Cd8S3Se5 (P3m1, trigonal), neutral point defect Se_i, 48-atom cell, from the pure elements; PET-OMat-S (machine-learned potential); E_form: 1.36 eV
Pt2Ni3Al5 (P4/mmm, tetragonal), neutral point defect Pt_Al (site 3 of 3), 40-atom cell; PBEsol; density of states within about 0.4 eV of the Fermi energy: 0.441 states/eV per atom
TaW2MoN4 (P-6m2), (11-20) surface, 5.7 Å film; r2SCAN; avg. NN distance r_NN: 2.050 Å; separation of the film's two opposite outermost atomic planes: 4.238 Å; shortest nearest-neighbor distance: 2.017 Å
NaTbSe2 (R-3m, rhombohedral), (11-20) surface, 8.2 Å film; HSE06 (remark: doubtful: this k-mesh is coarse for a metal); ionization potential: 5.32 eV
TiNi4Cu3 (I4/mmm, tetragonal), (100) surface, 9.1 Å film; r2SCAN; density of states within about 0.2 eV of the Fermi energy: 0.615 states/eV per atom
Sr3TaAl2O9 (P-3m1, trigonal), point defect Ge_Al, 1 in 6; r2SCAN+rVV10; substitution energy E_sub: 1.86 eV
ZrTiSnS6, point defect Br_S (site 1 of 2) in a sheet, 1 in 24; HSEsol; ionization potential: 6.02 eV
Ta6WMo (I4/mmm, tetragonal), neutral point defect Mo_W, 32-atom cell, from the pure elements; N12 (remark: doubtful: it includes the strain energy of another functional's geometry); E_form: -0.20 eV
Y2RhGa3, thin film exposing the (10-10) face, about 14 Å thick (on the ordered crystal's own axes), with Al for the outermost Ga; HSEsol; calculated VBM–CBM gap: 0.00 eV
Ti2RuNiSb2 (I-42d), (110) surface, 10.6 Å film; HISS; calculated VBM–CBM gap: 0.82 eV
Ni7Cu2 (P-31m), (11-20) surface, 6.4 Å film; r2SCAN; net magnetization: 0.55 Bohr magnetons per atom
HfV8MoW2 (P3m1, trigonal); LDA; density of states within about 0.4 eV of the Fermi energy: 0.807 states/eV per atom
TiPt2Cu (P4/mmm); PBEsol; wavenumber of the lowest-lying optical phonon at the Brillouin zone centre (negative if imaginary): 102.0 cm⁻¹
PtSbAs (P21/c, monoclinic); SevenNet-l3i5 (machine-learned potential); volume: 21.8 Å3/atom
Ga5P4Sb (I-4, tetragonal), (100) surface, 17.6 Å film; HSE06; electron affinity χ: 3.29 eV
NbWMoS6 (P3m1, trigonal), point defect Ta_Nb, 1 in 4; optB88-vdW (remark: doubtful: the cells may differ in a second way, such as a distortion that only some of them made, so their differences needn't come from the stated change); density of states within about 0.4 eV of the Fermi energy: 0.249 states/eV per atom
EuI2 (Pnma); HISS; net magnetization: 2.33 Bohr magnetons per atom
Ca2PbI6 (P-31m); HSE06+D3; conduction-band effective mass: 0.86 m₀
Ti6Co7 (R-3m), (10-11) surface, 12.1 Å film; r2SCAN (remark: doubtful); E_vac − E_F: 4.02 eV
KPbP (P63mc, hexagonal), neutral point defect V_Pb, 24-atom cell, from the pure elements; HSE06 (remark: doubtful: it includes the strain energy of another functional's geometry); E_form: 3.03 eV
Ti3GaO (Cmcm, orthorhombic), (110) surface, 11.8 Å film; SG4 (remark: doubtful: it includes the strain energy of another functional's geometry); surface energy γ: 2.30 J/m^2
MnFeCoNi (I-4m2, tetragonal); PBEsol+DMFT; maximum dynamically screened moment of a d shell in the paramagnetic state: 1.972 Bohr magnetons; largest instantaneous d-shell magnetic moment: 2.707 Bohr magnetons
Au8Ga2Sb (C2/m, monoclinic), (110) surface, 11.2 Å film; HSE06 (remark: doubtful: it includes the strain energy of another functional's geometry); surface energy γ: 0.53 J/m^2
Tl2VF6 (Fm-3m, cubic); r2SCAN; net magnetization: 0.11 Bohr magnetons per atom
TiTaC (R3m, rhombohedral), point defect Mo_Ta (site 1 of 2), 1 in 8; AM05; density of states within about 0.4 eV of the Fermi energy: 0.695 states/eV per atom
Hf3S3Se2Te (R3, rhombohedral), freestanding sheet, 2 layers; HSEsol (remark: doubtful); ionization potential: 5.91 eV
CaNiPN (P4/nmm), (100) surface, 9.0 Å film; HSE06; density of states within about 0.2 eV of the Fermi energy: 0.316 states/eV per atom
Al6PAs5 (C2, monoclinic), (100) surface, 12.0 Å film; HISS; calculated lowest direct bandgap: 2.047 eV
Ti2V2C3 (C2/m, monoclinic), (010) surface, 4.5 Å film; HISS; density of states within about 0.2 eV of the Fermi energy: 0.390 states/eV per atom
K2Ag2TiSe4 (C222), neutral Se-on-Ag antisite (site 2 of 2), 36-atom cell; LDA (remark: doubtful); cell spin magnetic moment: 0.147 Bohr magnetons; largest local spin magnetic moment μ_spin: 0.024 Bohr magnetons
Hf3TiSe6Te2 (P2/m, monoclinic), point defect Sb_Se (next to 3 Hf), 1 in 24; rVV10; density of states within about 0.4 eV of the Fermi energy: 0.392 states/eV per atom
CoNiSn4 (R-3m, rhombohedral), (11-20) surface, 6.5 Å film; HSE06 (remark: doubtful: it includes the strain energy of another functional's geometry); surface energy γ: 0.95 J/m^2